First-principles data

Formula; Space group; Functional; Bulk modulus K [GPa]
monoclinic Tm11S15; #12; r²SCAN; 65
orthorhombic Ba2Zn5O7; #36; r²SCAN; 108
orthorhombic La7Te8; #63; r²SCAN+rVV10; 50
rhombohedral V2NH; #166; r²SCAN; 272
cubic Mg2MoO4; #227; r²SCAN; 163
orthorhombic calcium ferrate(IV); -; r²SCAN; 175
V2Be5B4; Fmmm; GGA-PBEsol; 177
Sc2Cu3Zn8Al6; R-3m; GGA-PBEsol; 105